| Formula | Case | Theory | Remark | sum of the infrared intensities of their stretching vibrations before the step, for light polarized along the surface normal [km/mol] |
|---|---|---|---|---|
| H-terminated Si(110) (apart from the reaction site) | cell's unreacted Si-H bonds (8, held in place) around the step SiH2Cl* → SiH* + HCl(g) (at two bonded surface atoms (Si-SiH2Cl and Si-H)), 1.3 nm² per periodic cell | PBEsol Born charges | not checked against measurements; rough, from few k-points | 45 |